First-principles data

Within r2SCAN shifted to the HSE06 gap, monoclinic calcium cerium plutonium nitride Ca3CePu2N6 (C2/m, No. 12) is found to have an index of refraction at 589 nm for light polarized 37° from the c-axis of 3.06, a principal refractive index at 589 nm (24° from a) of 2.80 and a n_b(589 nm) of 3.76. pyroxene-type FeGeO3 was studied in r2SCAN+U, where its volume dependence of the magnetic moment, ∂ln m/∂ln V equals 0.02 and its modulus of hydrostatic compression equals 119 GPa. In experiments on FeGeO3 (phase not stated), the bulk modulus is 90 GPa. monoclinic C14H4N2O8Pb2 (C2/c, No. 15) was studied in r2SCAN+rVV10 shifted to the HSE06 gap, where its E_onset (direct absorption, α = 1/μm) equals 3.47 eV, its calculated energy difference ΔE (absorption onset minus band gap) equals 0.25 eV, its E_onset (direct absorption, α = 10/μm) equals 4.23 eV, its absorption coefficient at 589 nm from direct transitions equals 0.00 per μm and its theoretical maximum power conversion efficiency of a 0.5 μm thick solar cell from direct absorption equals 1.3 %. Within DFT (r2SCAN), Sr2GaGeN (P21/m) is found to have a principal component of the electric field gradient at the gallium site of 16.6 ×10²¹ V/m², an asymmetry parameter of the electric field gradient at Ga of 0.47, a Ga NQCC (absolute value) of 68.6 MHz, a frequency of the uppermost Ga NQR line of 35.5 MHz, a principal component of the electric field gradient at the germanium site of 3.06 ×10²¹ V/m² and an asymmetry parameter of the electric field gradient at Ge of 0.68.